Q: What does r2SCAN+rVV10 with HSE06 band edges give for a Bi-on-Pb substitution in PbSnTe₂ [No. 160] (in the growth that favours it most) (remark: further charges may be stable)?
A: The E_form at the VBM (q = +1) is 0.17 eV and the E_form at the VBM (q = -1) is 0.35 eV.

Q: What does r2SCAN+rVV10 give for Hg₂(H₄TeO₆)(H₆TeO₆)·2H₂O [No. 2]?
A: The formation energy is -1.0 eV per atom.

Task: estimate the r2SCAN with HSE06 band edges result for Al on Mg's site in Mg2SnGeN4 [Pmn21] (in equilibrium with the phases into which the crystal would decompose).
Answer: E_form at the VBM (q = +1) -1.42 eV and E_form at the VBM (q = 0) 1.28 eV

Q: What does r2SCAN with HSE06 band edges give for an In-on-Ga antisite in InGa₃O₆ [No. 2] (site 2i at 0.42 0.69 0.82, in the growth that favours it most)?
A: The E_form at the VBM (q = 0) is 0.17 eV.